a free-standing rutile (P42/mnm) SnO2(110) slab with 6 cation layers (2×1 cell, bare, doped with 1 Ti for Sn per 43 Å² cell, dopants in the second cation layer) was studied in r2SCAN on r2SCAN+rVV10 geometries (remark: not checked against measurements), where its solution energy (taking up rutile TiO2 and giving off rutile SnO2) equals 0.233 eV per Ti and its change in the vacuum level difference across the slab relative to the undoped slab (surface closer to the dopants minus surface farther away) equals 0.16 eV.

A Ga atom (bonded to 4 O; 3.33 Å from the defect) at an O vacancy holding one H (charge +1; as H on metal; the missing O was bonded to 2 Ga and 1 Zn; nearest metals Zn at 1.6 Å, Ga at 1.7 Å, Ga at 3.1 Å, Ga at 3.1 Å and Ga at 3.3 Å) in In-Ga-Zn oxide (amorphous, 1:4:1 metal atomic ratio) was studied in HSE06 on r2SCAN geometries (remark: such values missed their lab check; a learned potential made the glass), where its C_Q (e²qQ/h) of ⁷¹Ga equals -26.6 MHz.